Simulation summary

- germanium (111) surface, 6.7 Å film, hydrogen-capped: DFT (r2SCAN) calculated smallest direct gap 0.840 eV
- rhombohedral SnSb₂Te₄ [R3̄m, rhombohedral], atomically thin sheet, 2 layers: HSEsol calculated smallest direct gap 0.557 eV
- orthorhombic barium lead arsenide Ba₂PbAs₂ [Cmc2₁, orthorhombic]: HSE06@PBE calculated smallest direct gap 0.908 eV
- monoclinic HfPtS₂Se₂ [Pm, monoclinic], atomically thin sheet, 2 layers: DFT-LDA calculated smallest direct gap 0.539 eV
- InGaS2 [R3m], sheet, 2 layers: HSE06@PBE calculated smallest direct gap 2.302 eV
- monoclinic cadmium mercury zinc sulfide CdHgZnS₃ (010) surface [Cm, monoclinic], 8.1 Å film: PBE+D3 calculated smallest direct gap 1.693 eV
- hexagonal ordered MgS₀.₂₅Se₀.₇₅ (112̄0) surface [P6̄m2, hexagonal], 8.9 Å film: HSE06@PBE calculated smallest direct gap 3.157 eV
- rock-salt ScN [Fm-3m], (110) surface, 16.0 Å film: hybrid DFT (HSE06) calculated smallest direct gap 1.458 eV; vs lab value: bulk ScN (rock-salt, Fm-3m): smallest direct gap = 2.1 eV
- rhombohedral Be₃ZnS₂Te₂ [R3m, rhombohedral]: hybrid DFT (HSE06) calculated smallest direct gap 2.574 eV
- K2S [Fm-3m], (111) surface, 12.9 Å film: LAK calculated smallest direct gap 2.533 eV
- orthorhombic bismuth phosphate (001) surface [Cmcm, orthorhombic], 3.6 Å film: HSE06@PBE calculated smallest direct gap 4.792 eV
- orthorhombic cadmium palladium oxide CdPdO₂ [Pmna, orthorhombic]: DFT (r2SCAN) calculated smallest direct gap 1.263 eV